InGa$_{3}$TeSe$_{3}$ in P3m1; PBE+D3(BJ); volume per atom 27.0 Å^3/atom